Simulation summary

Formula & Symmetry & Method & Remark & Highest Γ-point phonon frequency [cm-1] \\
\hline
Pr2SiO4Te & Pbcm, No. 57 & r²SCAN & without LO-TO splitting & 937 \\
V2MoO8 & C2/m, No. 12 & r²SCAN & has imaginary modes; without LO-TO splitting & 969 \\
Ba4Ir3O10 & P21/c & r²SCAN & without LO-TO splitting & 661 \\
Cs4In2S5 & P-1, No. 2 & r2SCAN+rVV10 & without LO-TO splitting & 352 \\